crystal & case & theory & remark & result \\
\hline
the aqueous cleavage of the Si-F bond of Si(SiH3)3-F (a cluster model of silicon after a halogen's etch) by water & 3 further explicit waters, in pure water, associative path & DLPNO-CCSD(T)/CBS//B3LYP-D4 plus ωB97M-V/SMD solvation & this method missed its lab check; in ωB97M-V/SMD it lies below a neighboring minimum, so is no barrier from that side & Gibbs energy of the first transition state relative to the separated reactants (Si-O forms and 2 H transfers, 25 °C) 92.7 kJ/mol \\
breaking of the Si-O bond in a cluster model of SiO2, Si(OSiH3)F2-OSiH3, on reaction with HF2⁻ in the aqueous phase & 3 further explicit waters, etchant at 1 mol/L, associative path & LC-ωPBE-D3(BJ)/SMD//B3LYP-D4 & this method missed its lab check; in ωB97M-V/SMD it lies below a neighboring minimum, so is no barrier from that side & Gibbs energy of the first transition state relative to the separated reactants (Si-F forms, 25 °C) 32.8 kJ/mol \\
the aqueous cleavage of the Si-F bond of Si(SiH3)3-F (a cluster model of silicon after a halogen's etch) by water (helped by HF) & 3 further explicit waters, etchant at 1 mol/L, associative path & LC-ωPBE-D3(BJ)/SMD//B3LYP-D4 & this method missed its lab check; no saddle was found, so a constrained structure stands in for it & Gibbs energy of the first transition state relative to the separated reactants (Si-O forms, 25 °C) 62.8 kJ/mol \\
the aqueous oxidation of the Si-Si bond of SiH(OH)-Si on an edge of a ten-atom cage cut from silicon and capped with H, as on a (100) face (a cluster model of silicon) by H2O2 & 3 further explicit waters, etchant at 1 mol/L, multistep oxidation & r2SCAN-D4/SMD//B3LYP-D4 & this method missed its lab check; in ωB97M-V/SMD it lies below a neighboring minimum, so is no barrier from that side & Gibbs energy of the first transition state relative to the separated reactants (Si-O forms and H transfer, 25 °C) 56.7 kJ/mol \\
aqueous cleavage of the Ti-N bond of Ti(OH)3-NHTi(OH)3 (a cluster model of the oxidised surface of a nitride of Ti) by NH2OH (by its O) & 3 further explicit waters, etchant at 1 mol/L, a path on which the metal first binds the new group & PBE0-D3(BJ)/SMD//B3LYP-D4 & this method missed its lab check; in ωB97M-V/SMD it lies below a neighboring minimum, so is no barrier from that side; includes the metal's uptake of water; the metal may hold too few waters; forms with a further bridge, which can be much lower, were left out & Gibbs energy of the first transition state relative to the separated reactants (Ti-O forms, 25 °C) -7.0 kJ/mol; Gibbs energy of the second transition state relative to the separated reactants (H transfer, 25 °C) -14.1 kJ/mol \\
breaking of the Ge-Si bond in a cluster model of SiGe, GeH(GeH3)(SiH3)-SiH3, on reaction with OH⁻ in the aqueous phase & 3 further explicit waters, etchant at 1 mol/L, direct path with no adduct & ωB97M-V/SMD//B3LYP-D4 & this method missed its lab check; no saddle was found, so a constrained structure stands in for it & Gibbs energy of the first transition state relative to the separated reactants (Ge-O forms, Ge-Si breaks and H transfer, 25 °C) 123.4 kJ/mol \\
Si–O bond cleavage in the silicon cluster model SiH2(SiH3)-OH by HF in aqueous solution & 3 further explicit waters, etchant at 1 mol/L, associative path & LC-ωPBE-D3(BJ)/SMD//B3LYP-D4 & this method missed its lab check; in ωB97M-V/SMD it lies below a neighboring minimum, so is no barrier from that side & Gibbs energy of the first transition state relative to the separated reactants (Si-F forms and 2 H transfers, 25 °C) 53.6 kJ/mol; Gibbs energy of the second transition state relative to the separated reactants (2 H transfers, 25 °C) 51.9 kJ/mol \\
aqueous-phase gallium–arsenic bond oxidation of Ga(OH)2(H2O)-AsH2 (a model cluster for GaAs) with H2O2 as the oxidizing agent and H3O⁺ present & 3 further explicit waters, etchant at 1 mol/L, its parts already together, multistep oxidation & ωB97M-V/C-PCM//B3LYP-D4 & this method missed its lab check; probably too high, as this functional overestimates saddles with a long O-O bond; includes the metal's uptake of water; the metal may hold too few waters & Gibbs energy of the first transition state relative to the separated reactants (As-O forms, O-O breaks and H transfer, 25 °C) 89.3 kJ/mol \\
Si-Si bond oxidation in an aqueous medium with HO2⁻ as the oxidant (silicon represented by a SiF3-SiH3 cluster) & 3 further explicit waters, etchant at 1 mol/L, multistep oxidation & PBE0-D3(BJ)/SMD//B3LYP-D4 & this method missed its lab check; no saddle was found, so a constrained structure stands in for it & Gibbs energy of the first transition state relative to the separated reactants (Si-O forms, 25 °C) 29.2 kJ/mol \\
aqueous oxidation of the Si-H bond of Si(OSiH3)3-H (a cluster model of silicon's native oxide) by HOCl & 3 further explicit waters, etchant at 1 mol/L, multistep oxidation & r2SCAN-D4/SMD//B3LYP-D4 & this method missed its lab check; in ωB97M-V/SMD it lies below a neighboring minimum, so is no barrier from that side & Gibbs energy of the first transition state relative to the separated reactants (Si-O forms and H transfer, 25 °C) 57.0 kJ/mol \\
aqueous-phase water attack that cleaves the Si-O bond of a low-k carbon-doped oxide model (the Si(CH3)2(OH)-OSiH3 cluster) & 3 further explicit waters, in pure water, associative path & LC-ωPBE-D3(BJ)/SMD//B3LYP-D4 & this method missed its lab check; in ωB97M-V/SMD it lies below a neighboring minimum, so is no barrier from that side & Gibbs energy of the first transition state relative to the separated reactants (Si-O forms and 2 H transfers, 25 °C) 117.1 kJ/mol; Gibbs energy of the second transition state relative to the separated reactants (Si-O breaks and 2 H transfers, 25 °C) 126.9 kJ/mol \\
hydrolytic Si–N scission mediated by aqueous H3PO4 in a Si(NH2)F2-N(SiH3)2 cluster representing silicon nitride & 3 further explicit waters, etchant at 1 mol/L, associative path & PBE0-D3(BJ)/SMD//B3LYP-D4 & this method missed its lab check; in ωB97M-V/SMD it lies below a neighboring minimum, so is no barrier from that side & Gibbs energy of the first transition state relative to the separated reactants (Si-O forms, 25 °C) 34.7 kJ/mol; Gibbs energy of the second transition state relative to the separated reactants (H transfer, 25 °C) 4.6 kJ/mol \\
Si(SiH3)3-F + OH⁻ (Si-F cleavage in water, cluster model of halogen-etched Si) & 2 further explicit waters, etchant at 1 mol/L, associative path & DLPNO-CCSD(T)/CBS//B3LYP-D4 plus ωB97M-V/SMD solvation & this method missed its lab check; no saddle was found, so a constrained structure stands in for it; in ωB97M-V/SMD it lies below a neighboring minimum, so is no barrier from that side & Gibbs energy of the first transition state relative to the separated reactants (Si-O forms and H transfer, 25 °C) 36.7 kJ/mol \\
aqueous H3PO4 etch reaction that breaks the In-O bond of [In(OH)3-OSi(OH)3]⁻ (In-silicate model cluster) & 3 further explicit waters, etchant at 1 mol/L, a path on which the metal first binds the new group & r2SCAN-D4/SMD//B3LYP-D4 & this method missed its lab check; no saddle was found, so a constrained structure stands in for it; includes the metal's uptake of water; the metal may hold too few waters; forms with a further bridge, which can be much lower, were left out & Gibbs energy of the first transition state relative to the separated reactants (In-O forms, 25 °C) -45.8 kJ/mol \\
HF-induced Ge-Ge bond breaking in GeF3-GeH3 (a germanium cluster model) in water & 3 further explicit waters, etchant at 1 mol/L, associative path & r2SCAN-D4/SMD//B3LYP-D4 & this method missed its lab check; in ωB97M-V/SMD it lies below a neighboring minimum, so is no barrier from that side & Gibbs energy of the first transition state relative to the separated reactants (Ge-F forms and H transfer, 25 °C) 21.0 kJ/mol \\
the aqueous oxidation of the Si-H bond of SiH2(GeH3)-H (a cluster model of SiGe) by peracetic acid & 3 further explicit waters, etchant at 1 mol/L, multistep oxidation & ωB97M-V/SMD//B3LYP-D4 & this method missed its lab check; in ωB97M-V/SMD it lies below a neighboring minimum, so is no barrier from that side & Gibbs energy of the first transition state relative to the separated reactants (Si-O forms and 2 H transfers, 25 °C) 86.0 kJ/mol \\
the aqueous cleavage of the Si-Sn bond of SiF3-SnH3 (a cluster model of SiGeSn) by OH⁻ & 3 further explicit waters, etchant at 1 mol/L, associative path & LC-ωPBE-D3(BJ)/SMD//B3LYP-D4 & this method missed its lab check; no saddle was found, so a constrained structure stands in for it; in ωB97M-V/SMD it lies below a neighboring minimum, so is no barrier from that side & Gibbs energy of the first transition state relative to the separated reactants (Si-O forms and H transfer, 25 °C) 35.4 kJ/mol \\
Si–O bond cleavage in SiF3-OB(OH)2 (a borosilicate glass cluster model) by HF2⁻ in aqueous solution & 3 further explicit waters, etchant at 1 mol/L, associative path & PBE0-D3(BJ)/SMD//B3LYP-D4 & this method missed its lab check; no saddle was found, so a constrained structure stands in for it & Gibbs energy of the first transition state relative to the separated reactants (Si-F forms, 25 °C) 19.7 kJ/mol \\
aqueous cleavage of the Si-O bond of Si(OH)3-OAs(OH)2 (a cluster model of arsenic-doped oxide) by water (helped by H3PO4) & 3 further explicit waters, etchant at 1 mol/L, associative path & ωB97M-V/SMD//B3LYP-D4 & this method missed its lab check; in ωB97M-V/SMD it lies below a neighboring minimum, so is no barrier from that side & Gibbs energy of the first transition state relative to the separated reactants (Si-O forms, 25 °C) 55.9 kJ/mol \\
aqueous cleavage of the Si-Si bond of SiH2(OH)-SiH2BH3⁻ (a cluster model of boron-doped silicon) by HF & 3 further explicit waters, etchant at 1 mol/L, associative path & LC-ωPBE-D3(BJ)/SMD//B3LYP-D4 & this method missed its lab check; in ωB97M-V/SMD it lies below a neighboring minimum, so is no barrier from that side & Gibbs energy of the first transition state relative to the separated reactants (Si-F forms and 2 H transfers, 25 °C) 69.2 kJ/mol \\
the aqueous oxidation of the Si-Ge bond of Si(GeH3)2F-GeH3 (a cluster model of SiGe) by HO2⁻ & 3 further explicit waters, etchant at 1 mol/L, multistep oxidation & PBE0-D3(BJ)/SMD//B3LYP-D4 & this method missed its lab check; no saddle was found, so a constrained structure stands in for it & Gibbs energy of the first transition state relative to the separated reactants (Si-O forms, 25 °C) 29.2 kJ/mol \\
hydrolytic Si–N scission mediated by aqueous H3PO4 in a Si(NHSiH3)2F-NHSiH3 cluster representing silicon nitride & 3 further explicit waters, etchant at 1 mol/L, associative path & ωB97M-V/C-PCM//B3LYP-D4 & this method missed its lab check; the vibrations don't confirm a saddle & Gibbs energy of the first transition state relative to the separated reactants (Si-O forms, 25 °C) 47.0 kJ/mol \\
Si(GeH3)2F-H + H2O (aqueous Si-H cleavage, SiGe cluster model) & 3 further explicit waters, in pure water, associative path & r2SCAN-D4/SMD//B3LYP-D4 & this method missed its lab check; in ωB97M-V/SMD it lies below a neighboring minimum, so is no barrier from that side & Gibbs energy of the first transition state relative to the separated reactants (Si-O forms and 2 H transfers, 25 °C) 52.6 kJ/mol \\
the aqueous cleavage of the Si-F bond of Si(OSiH3)3-F (a cluster model of fluorinated SiO2) by OH⁻ & 3 further explicit waters, etchant at 1 mol/L, associative path & r2SCAN-D4/SMD//B3LYP-D4 & this method missed its lab check; no saddle was found, so a constrained structure stands in for it & Gibbs energy of the first transition state relative to the separated reactants (Si-O forms, 25 °C) 40.4 kJ/mol \\
Si-H bond cleavage in SiH(GeH3)2-H (SiGe cluster model) by aqueous HF & 3 further explicit waters, etchant at 1 mol/L, associative path & LC-ωPBE-D3(BJ)/SMD//B3LYP-D4 & this method missed its lab check; in ωB97M-V/SMD it lies below a neighboring minimum, so is no barrier from that side & Gibbs energy of the first transition state relative to the separated reactants (Si-F forms and 2 H transfers, 25 °C) 75.4 kJ/mol \\
aqueous cleavage of the Si-Si bond of SiH3-SiH3 (a cluster model of silicon) by water (helped by F⁻) & 3 further explicit waters, etchant at 1 mol/L, direct path with no adduct & PBE0-D3(BJ)/SMD//B3LYP-D4 & this method missed its lab check; no saddle was found, so a constrained structure stands in for it & Gibbs energy of the first transition state relative to the separated reactants (Si-O forms, Si-Si breaks and H transfer, 25 °C) 109.9 kJ/mol \\
aqueous-phase hydrolysis of the Ge-O linkage by water in the GeCl3-OGeH3 cluster representing GeO2 & 3 further explicit waters, in pure water, associative path & r2SCAN-D4/SMD//B3LYP-D4 & this method missed its lab check; the vibrations don't confirm a saddle & Gibbs energy of the first transition state relative to the separated reactants (Ge-O forms, 25 °C) 37.0 kJ/mol; Gibbs energy of the fourth transition state relative to the separated reactants (Ge-O breaks, 25 °C) 36.9 kJ/mol \\